At the r²SCAN level, a (11-23) grain boundary in Ru with O in hole 2 shows an E_seg per defect of -1.88 eV and a GB excess volume of 0.436 Å.
According to r²SCAN (VASP, on a learned potential's structure, cutoff ev: 450, mesh ang: 24), a Σ5(310) grain boundary in Ir with S at interstitial site 1 and substitutional N at the loose site (2-fold supercell) has an E_seg per defect of -1.56 eV.